Computed values

| Compound | Symmetry | System | Functional | Remark | Result |
|---|---|---|---|---|---|
| YCmCl6 | C2 | - | r²SCAN+rVV10 | - | abs(ms) on Cm (SOC) 6.50 μB; total spin moment M_spin with spin–orbit coupling (SOC) 6.84 μB per formula unit |
| 1T-zirconium(IV) sulfide | - | Al-on-Zr substitution | DD-RSH-CAM | - | (+/−) level relative to the valence band maximum 0.46 eV; (+/−) level's depth below the conduction band minimum 1.38 eV |
| V2O3(SeO4)2 | C2/c | F-on-O substitution, Wyckoff site 8f, x = 0.15, y = 0.12, z = 0.91, chemical potentials fixed by the decomposition phases | r²SCAN with HSE06 band edges | further charges may be stable | formation energy for EF in the middle of the band gap 0.01 eV |
| antifluorite sodium selenide | - | H in an interstitial position, optimal growth conditions for forming the defect | r²SCAN+rVV10 with HSE06 band edges | - | formation energy at the VBM for charge state +1 0.17 eV; formation energy at the VBM for charge state 0 1.85 eV; formation energy at the VBM for charge state -1 4.17 eV |
| Ca3InP3 | Pnma | Ca vacancy, 4c site (0.27, 0.25, 0.29) | r²SCAN with HSE06 band edges | further charges may be stable | (2+/−) level relative to the valence band maximum 0.19 eV; (2+/−) level's depth below the conduction band minimum 1.48 eV; (−/2−) level relative to the valence band maximum 0.47 eV; (−/2−) level's depth below the conduction band minimum 1.21 eV |
| AgCd2AlO4 | I-42m | Cd vacancy, assuming phase equilibrium with the bulk decomposition products | r²SCAN with HSE06 band edges | further charges may be stable | formation energy at the VBM for charge state -1 3.97 eV; formation energy at the VBM for charge state -2 5.18 eV |
| CuZn2AlS4 | I-42m | Li-on-Zn substitution | r²SCAN with HSE06 band edges | further charges may be stable | (0/−) level relative to the valence band maximum 0.55 eV; (0/−) level's depth below the conduction band minimum 2.54 eV |
| monoclinic zirconium dioxide | - | N-on-O substitution paired with an Y-on-Zr substitution | r²SCAN | - | metastable (3+/2+) level relative to the valence band maximum 0.97 eV; metastable (2+/+) level relative to the valence band maximum 0.82 eV; metastable (+/0) level relative to the valence band maximum 1.55 eV; metastable (0/−) level relative to the valence band maximum 1.31 eV; metastable (−/2−) level relative to the valence band maximum 1.20 eV |